formula	case	method	remark	initial-state ΔBE(Ga 1s) vs. the Ga mean in the defect-free film [eV]	Ga 1s binding energy shift in the initial-state approximation, relative to the same atom without the defect [eV]
amorphous oxide with a metal composition of In:Ga:Zn = 1:4:1	Ga atom (bonded to 4 O; to 5 O without the defect; 3.47 Å from the defect) at interstitial H (charge -1; as a hydroxyl; nearest metals Ga at 2.4 Å, Ga at 2.6 Å, Zn at 2.7 Å, Ga at 2.8 Å and In at 3.0 Å)	r²SCAN	not checked against measurements; a learned potential made the glass; it may ionize in a larger cell; metals trap two of the electrons, and in HSE06 such forms are almost never as stable as charge +1; without the cell's charged background, about 0.2 eV higher per unit of positive charge; with the core hole its sign may differ	0.03	0.10
reduced-density amorphous InGaZnO4 (ρ = 5.24 g cm⁻³)	Ga atom (bonded to 4 O; 3.80 Å from the defect) at an O vacancy with one H 2.3 Å away (charge +1; as H on metal; the missing O was bonded to 1 In, 1 Ga and 1 Zn; the metals nearest to the vacant site are In at 2.1 Å, Zn at 2.4 Å, Ga at 3.3 Å, In at 3.5 Å and Zn at 3.7 Å)	r²SCAN	not checked against measurements; a learned potential made the glass; includes a lasting rearrangement of the glass; without the cell's charged background, about 0.2 eV higher per unit of positive charge; with the core hole its sign may differ	0.15	0.06
non-crystalline Ga-Zn oxide of metal composition Ga:Zn = 5:1	Ga atom (bonded to 4 O; 3.83 Å from the defect) at an O vacancy holding one H (charge -1; as H on metal; the missing O was bonded to 3 Ga; nearest metals Ga at 1.5 Å, Ga at 1.5 Å, Ga at 1.8 Å, Ga at 3.3 Å and Ga at 3.5 Å)	r²SCAN	not checked against measurements; a learned potential made the glass; metals trap two of the electrons; without the cell's charged background, about 0.2 eV higher per unit of positive charge; with the core hole its sign may differ	0.17	-0.23
non-crystalline Ga-Zn oxide of metal composition Ga:Zn = 2:1	Ga atom (bonded to 3 O; to 4 O without the defect; 1.51 Å from the defect) at an O vacancy (charge 0; the missing O was bonded to 2 Ga and 1 Zn; nearest metals Ga at 1.5 Å, Ga at 1.6 Å, Zn at 1.6 Å, Zn at 3.7 Å and Ga at 3.8 Å)	r²SCAN	not checked against measurements; a learned potential made the glass; with the core hole its sign may differ	0.31	0.62